formula; system; theory; remark; result
Si0.5Ge0.5(100)-(2×1), with one Cl on each dimer atom; etch step (*Si)2(*SiCl)GeCl + HCl(g) → (*Si)2GeCl2 + *SiHCl (HCl breaking the Ge-Si dimer bond), at a site where one Ge atom starts bonded to Cl at 2.16, Si at 2.40, Si at 2.41, Si at 2.46 Å, 1.22 nm² cell; transition-state theory on HSE06-D3(BJ)//r²SCAN+rVV10; "r2SCAN+rVV10 missed its lab check on barriers; one random arrangement of the alloy"; "log10 of the gas-surface reaction rate per open site in s⁻¹ at 1 Torr and 25 °C, gas phase as the initial state -25.0; log10 of the gas-surface reaction rate per open site in s⁻¹ at 1 Torr and 250 °C, gas phase as the initial state -13.1; log10 of the gas-surface reaction rate per open site in s⁻¹ at 1 Torr and 600 °C, gas phase as the initial state -6.7; log10 of the unimolecular rate constant in s⁻¹ at 25 °C, adsorbed state to transition state -18.7; log10 of the unimolecular rate constant in s⁻¹ at 250 °C, adsorbed state to transition state -5.8"
gas-phase reaction SnH3(hmds) → SnH2 + SiMe3(NHSiMe3); hmds: bis(trimethylsilyl)amido; ωB97M(2)//PBE0-D3(BJ); not checked against measurements; enthalpy of activation at 298 K (one step) 200.0 kJ/mol